Calculated properties

crystal & system & theory & remark & lattice thermal conductivity at 300 K for a defect concentration of 1 × 10²¹ cm⁻³ [W/(m·K)] \\
\hline
3C-SiC & Pt atom occupying a C lattice site, q = +2, no scattering by free electrons or holes & r2SCAN + T-matrix and Boltzmann transport & this method missed its lab check on dopants that give free carriers; the defect's scattering is probably a little low; rough, as it's largely extrapolated to long waves & 41.1 \\